Simulation summary

HSE06 predicts that orthorhombic Mg1 Mn1 O4 [C222$_1$] has a theoretical band gap of 1.43 eV.